Q: What does LAK on r²SCAN geometries give for an In atom (bonded to 6 O; 2.85 Å from the defect) at interstitial H (charge -1; as a hydroxyl; nearest metals Ga at 2.3 Å, Ga at 2.5 Å, In at 2.7 Å, In at 2.9 Å and Ga at 2.9 Å) in InGaZnO4 (amorphous, quench rate = 3 K/ps) (remark: such values missed their lab check, which had only other elements; a learned potential made the glass; it may ionize in a larger cell; metals trap two of the electrons, and in HSE06 such forms are almost never as stable as charge +1; includes a lasting rearrangement of the glass; the sign means little, as η is near 1)?
A: The ¹¹⁵In NQCC (C_Q) is 210 MHz.